Computed values

When the oxidative attack of H2O2 on the Si–Ge bond of the SiH2(GeH3)–GeH3 cluster model of SiGe in water (microsolvated by 6 additional H2O, c(etchant) = 1 mol/L, oxidation in multiple steps) is calculated with r2SCAN-D4/SMD//B3LYP-D4 (remark: this method missed its lab check), the free energy of the pre-reaction complex with respect to the isolated reactants at 25 °C is 28.5 kJ mol⁻¹, the ΔG(INT) vs. separated reactants (adduct, 25 °C) is 76.6 kJ mol⁻¹ and the G(TS2) − G(separated reactants), Ge–O forms, Si–Ge breaks, O–O breaks, 3 H transfers, 25 °C is 77.9 kJ mol⁻¹.

When the aqueous cleavage of the Ge-H bond of GeH2(GeH3)-H (a cluster model of germanium) by acid hydrolysis with H3O⁺ (with 3 extra water molecules treated explicitly, 1 mol L⁻¹ etchant, direct pathway involving no adduct) is calculated with LC-ωPBE-D3(BJ)/SMD//B3LYP-D4 (remark: this method missed its lab check), the free energy of the pre-reaction complex with respect to the isolated reactants at 25 °C is 28.5 kJ mol⁻¹, the ΔGTS relative to the free reactants at 25 °C (Ge–O formed, Ge–H broken, 2 H transferred) is 149.3 kJ mol⁻¹ and the relative Gibbs energy of the post-reaction complex (25 °C, separated reactants as zero) is 33.5 kJ mol⁻¹.